* MgCs3Cl5(111) surface in No. 140: r²SCAN+rVV10 (remark: perhaps lowered by a distortion) surface energy per unit area 0.3 J/m2
* BiAlTeO6 in P312: DD-RSH-CAM with spin-orbit coupling calculated DD-RSH-CAM Eg(min. direct) − Eg(fundamental) 0.04 eV
* TaMo2Te5I in Pmmn: r2SCAN calculated density 7.60 g/cm3, E_compound − E_competing phases 47 meV per atom, cohesive energy per atom 3.86 eV per atom
* K2Ag8MnAl5F28 in P2/m: r²SCAN+rVV10 (remark: the magnetic order is undecided) net spin moment 0.1 Bohr magnetons per atom